{"formula": "ScTaB4", "sg": "Pmmm", "case": "neutral H interstitial, 24-atom cell", "xc": "PBEsol", "electronic density of states near the Fermi level (within about 0.4 eV) [states/eV per atom]": 0.139}
{"formula": "ZrTiSi4", "sg": "Amm2, no. 38", "case": "neutral Vac_Si (site 2 of 4), 30-atom supercell", "xc": "PBEsol", "electronic density of states near the Fermi level (within about 0.4 eV) [states/eV per atom]": 0.294}
{"formula": "Fe2AsCl", "case": "Te substituting for Cl in a sheet, 25% Te", "xc": "WC", "electronic density of states near the Fermi level (within about 0.4 eV) [states/eV per atom]": 0.559, "spin polarization P close to the Fermi level [%]": 23.98, "total magnetic moment per cell [μB]": 17.65, "max. atomic spin moment ms [μB]": 2.357}
{"formula": "HfWTi2O8", "sg": "Pm", "case": "Ta substituting for Ti (site 1 of 2), 1 in 8", "xc": "PBEsol", "electronic density of states near the Fermi level (within about 0.4 eV) [states/eV per atom]": 0.145}
{"formula": "TaWSe4", "sg": "P-6m2, no. 187", "xc": "rev-vdW-DF2", "electronic density of states near the Fermi level (within about 0.4 eV) [states/eV per atom]": 0.372}
{"formula": "Fe3Co", "sg": "P4/mmm, no. 123", "xc": "WC", "electronic density of states near the Fermi level (within about 0.4 eV) [states/eV per atom]": 0.659, "spin polarization P close to the Fermi level [%]": 1.79, "max. atomic spin moment ms [μB]": 2.583}
{"formula": "Li3Sb", "sg": "Pm-3m, no. 221", "case": "neutral Li_Sb, 32-atom supercell", "xc": "LDA", "electronic density of states near the Fermi level (within about 0.4 eV) [states/eV per atom]": 0.276}
{"formula": "rock-salt InN", "sg": "Fm-3m, no. 225", "case": "C_N, on 1 of 16 sublattice sites", "xc": "LDA", "remark": "doubtful: the average over energy may be far from the value at the Fermi level itself, and can even change the other way", "electronic density of states near the Fermi level (within about 0.4 eV) [states/eV per atom]": 0.270}
{"formula": "Ni3C", "sg": "R-3c", "xc": "PBE", "electronic density of states near the Fermi level (within about 0.4 eV) [states/eV per atom]": 0.588}
{"formula": "Zr2CN", "sg": "R-3m, no. 166", "case": "B_C, doped with 25% boron", "xc": "PBEsol", "electronic density of states near the Fermi level (within about 0.4 eV) [states/eV per atom]": 0.252}
{"formula": "La2H5", "sg": "I41/amd, no. 141", "xc": "WC", "electronic density of states near the Fermi level (within about 0.4 eV) [states/eV per atom]": 0.189}
{"formula": "Mo3VS2Te6", "sg": "Pmm2", "case": "Bi substituting for Te (next to 2 Mo and 1 V), 8.33% Bi", "xc": "LDA", "remark": "doubtful: the average over energy may be far from the value at the Fermi level itself, and can even change the other way", "electronic density of states near the Fermi level (within about 0.4 eV) [states/eV per atom]": 0.366}